Computed values

1. K2NiF4-type Rb2MgF4 (space group I4/mmm): MACE-MPA-0 (machine-learned potential) (remark: without LO-TO splitting) highest optical phonon frequency at Γ 401 cm-1
2. tetragonal Cu2PtSc (space group P4/mmm, #123), under 10 GPa: PET-OMat-S (machine-learned potential) (remark: without LO-TO splitting) highest optical phonon frequency at Γ 269 cm-1
3. cubic BaGaSr (space group F-43m, #216): PET-MAD-S 1.6 (machine-learned potential) (remark: without LO-TO splitting) highest optical phonon frequency at Γ 102 cm-1
4. orthorhombic Li3NbSe2Te2 (space group Cmm2, #35): r2SCAN (remark: without LO-TO splitting) highest optical phonon frequency at Γ 395 cm-1
5. InGaSeTe (space group P3m1), -1.5% biaxial strain in the (0001) plane, other dimensions held: r²SCAN+D3(BJ) (remark: without LO-TO splitting) highest optical phonon frequency at Γ 263 cm-1
6. AlIn3NP3 (space group Cm): optPBE-vdW (remark: without LO-TO splitting) highest optical phonon frequency at Γ 633 cm-1
7. rhombohedral Ga4HgP4Se (space group R3m, #160), biaxially strained by +0.75% in the (0001) plane: PBEsol (remark: without LO-TO splitting) highest optical phonon frequency at Γ 367 cm-1
8. Ga3AlSb4 (space group Cm): PBEsol (remark: without LO-TO splitting) highest optical phonon frequency at Γ 322 cm-1